Compound, System, Method, Remark, Result
bare RuO2(110), "etch step CCl4(g) → CCl3 (on 1 Ru) + Cl (on 1 Ru), where the CCl3 is held only through its Cl, with no bond from its C to the surface (CCl4 breaking its C-Cl bond), 1.18 nm² cell", r²SCAN+rVV10, a far lower form of the product probably exists; r2SCAN+rVV10's magnetism here may be an artefact, "zero-point energy correction to the reaction energy, from separated reactants to product 0.01 eV"
"Y2O3(111) (bixbyite, fluorinated, 3.1 bridging F/nm²)", "etch step *YF + *O + HF(g) + HF(g) → *YF-F + *O-H + HF(g) (HF splitting its H-F bond over YF and O, with a second HF as the proton's relay), at a site with one Y that starts bonded to O at 2.21, O at 2.27, O at 2.30, O at 2.32, O at 2.34 and F at 2.40 Å, 1.94 nm² cell", r²SCAN+rVV10, -, zero-point energy correction to the reaction energy from separated reactants to separated products 0.10 eV
otherwise clean GaAs(001)-c(4×4)β, "reaction C(CH3)3* → H* + CH2C(CH3)2(g) (β-hydride elimination; the group's β H atom goes to a surface As atom that is two bonds from its site) at the two atoms of one dimer (As-C(CH3)3 and bare As), central dimer of the block, 1.28 nm² surface cell", r²SCAN+rVV10, other bonds change too, change in zero-point energy on reaction to the separated products -0.18 eV
glassy MgSiO3, "reaction Si-O + H2 → Si-H + H-O of one molecule with one Si-O bond, at one typical 1.63 Å bond of the attacked SiO4 unit, leaving O shared by 1 Si and 2 Mg, its other bonds at 117° and 125° to this one", r²SCAN+rVV10, a learned potential made the glass; other bonds change too, zero-point energy correction to the reaction energy (relative to the free gas and the empty glass) 0.24 eV
H-terminated Ge(110) except at the reaction site, "reaction I* + H* → HI(g) (recombinative desorption) at two top atoms that face each other across a trough (Ge-I and Ge-H), cell cross-section 1.36 nm² parallel to the surface", r²SCAN+rVV10, -, change in zero-point energy on reaction to the separated products -0.09 eV
amorphous InGaZnO4, "reaction In-O + HBr → In-Br + H-O of one molecule with one In-O bond, at one 2.07 Å bond picked for a low product, with the attacked In bonded to 6 O, and the leaving O to 1 Ga and 2 In at angles of 98° and 159° to the bond", r²SCAN+rVV10, a learned potential made the glass; other bonds change too; the molecule falls apart with no barrier, zero-point energy correction to the reaction energy (relative to the free gas and the empty glass) 0.17 eV
otherwise clean AlN(10-10), "reaction In(CH3)2* + H* → InCH3* + CH4(g) (elimination from an adsorbed fragment; the group's CH3 leaves with the other site's H) at two bonded surface atoms (Al-H and N-In(CH3)2), 1.23 nm² cell", r²SCAN+rVV10, other bonds change too; the surface rearranged as it relaxed, change in zero-point energy on reaction to the separated products 0.03 eV
(2×1) Si(100) with one hydrogen atom chemisorbed on each atom of the surface dimers, "etch step H(g) → H (on the site's neighbour Si), with the surface's Si-Si parted (the first reaction of H• near the Si-Si back bond of (*Si)2(*SiH)SiH; biaxially strained by -2%), computational cell spanning 1.14 nm² in the surface plane", r²SCAN+rVV10, -, ZPE correction to the reaction energy (separated reactants → product) 0.18 eV
amorphous Zn2SiO4, "reaction Si-O + HCl → Si-Cl + H-O of one molecule with one Si-O bond, at one 1.65 Å bond picked for a low transition state, with the attacked Si bonded to 4 O, and the leaving O to 1 Si and 3 Zn at angles of 89°, 121° and 123° to the bond", r²SCAN+rVV10, a learned potential made the glass; other bonds change too; the molecule splits at another bond first; the attacked bond doesn't fully break, zero-point energy correction to the reaction energy (relative to the free gas and the empty glass) 0.17 eV
glassy ZnSnO3, "reaction Zn-O + HF → Zn-F + H-O of one molecule with one Zn-O bond, one typical site: 1.99 Å bond, attacked Zn with 4 O neighbors, leaving O with 4 Zn neighbors, angles to the bond 90°, 109° and 113°", r²SCAN+rVV10, a learned potential made the glass; other bonds change too; the molecule falls apart with no barrier, zero-point energy correction to the reaction energy (relative to the free gas and the empty glass) 0.12 eV
glassy La2O3, "reaction La-O + HCl → La-Cl + H-O of one molecule with one La-O bond, at one 2.82 Å bond picked as typical, with the attacked La bonded to 6 O, and the leaving O to 5 La at angles of 81°, 85°, 93° and 175° to the bond", r²SCAN+rVV10, a learned potential made the glass; other bonds change too; the molecule falls apart with no barrier; the attacked bond doesn't fully break, zero-point energy correction to the reaction energy (relative to the free gas and the empty glass) 0.13 eV
α-cristobalite SiO2(101) at a hydroxyl coverage of 4.9 nm⁻² (one OH per silanol Si), "reaction O-SiMe2(NMe2)* + O → O-SiOMe(NMe2)* + Me (ligand's substitution by a radical; following O-H* + SiMe2(NMe2)2 → O-SiMe2(NMe2)* + HNMe2; the grafted Si is bonded to one O of the surface), calculated in a cell of 1.63 square nanometers", r²SCAN+rVV10, -, zero-point energy correction to the reaction energy (separated reactants to separated products) -0.10 eV